alpha-alumina (R-3c), C-vacancy pair (C(Al)–V(Al)), charge +2, spin 2, about C1 symmetry, nucleus: O with 4 Al at 1.87 to 1.99 Å, 9.97 Å from the atom with the most spin by PBEsol on HSE06 geometries (remark: the ground state is unsure) → isotropic hyperfine parameter a for ¹⁷O -4.29 MHz, ¹⁷O anisotropic HFCC A_aniso (A∥ = A_iso + 2A_aniso) -6.10 MHz, ¹⁷O NQCC 3.04 MHz, Voronoi atomic spin population ρ 0.150 electrons
monoclinic HfO2 (P21/c), Zr on Hf's site next to Zr on Hf's site, charge -1, spin 1/2, about C1 symmetry, nucleus: O with 2 Hf at 2.00 to 2.10 Å and 1 Zr at 2.09 Å, 2.09 Å from the atom with the most spin by PBEsol on HSE06 geometries → isotropic hyperfine parameter a for ¹⁷O -0.13 MHz, ¹⁷O anisotropic HFCC A_aniso (A∥ = A_iso + 2A_aniso) -2.93 MHz, ¹⁷O NQCC 0.70 MHz, Voronoi atomic spin population ρ 0.047 electrons